{"compound": "orthorhombic Al₆Mn", "method": "r2SCAN", "V/N [Å³/atom]": 14.9}
{"compound": "Ga₅Tl₃C₆", "space_group": "No. 6", "method": "PET-MAD-S 1.6 (machine-learned potential)", "lowest optical phonon frequency at Γ (imaginary shown as negative) [cm-1]": -40.04}
{"compound": "FeI3", "space_group": "P63/mcm", "system": "on the lattice of RuI3", "method": "PBEsol+SOC", "remark": "doubtful", "electronic density of states near the Fermi level (within about 0.2 eV) [states/eV per atom]": 1.552}
{"compound": "AlGa₅N₃As₃", "space_group": "No. 156", "system": "(0001)-plane biaxial strain: -1.2%", "method": "PET-MAD-S 1.6 (machine-learned potential)", "V/N [Å³/atom]": 16.2}
{"compound": "Al₂Mg₃O₆", "space_group": "No. 160", "method": "r2SCAN", "hole effective mass (harmonic mean over directions) [m0]": 2.953, "arithmetic mean of the Voigt and Reuss shear moduli [GPa]": 59.79, "isotropic Young's modulus in the Voigt–Reuss–Hill (VRH) scheme [GPa]": 160.3, "elastic stiffness constant C11 [GPa]": 254.2, "elastic stiffness constant C12 [GPa]": 155.9}
{"compound": "In2O3", "space_group": "Cmc21", "expt.": "In2O3 (Ia-3): optical gap = 3.75 eV (undoped)", "method": "evGW0@r2SCAN", "calculated lowest direct band-gap energy E_dir [eV]": 2.927}
{"compound": "HgSrKSb", "space_group": "No. 215", "method": "PET-OMat-S+D3(BJ) (machine-learned potential)", "remark": "without LO-TO splitting", "highest optical phonon frequency at Γ [cm-1]": 147}
{"compound": "C₁₀H₁₈Br₂N₄S₂Sn", "space_group": "No. 2", "system": "under 6 GPa", "method": "vdW-DF2", "calculated bandgap [eV]": 3.33}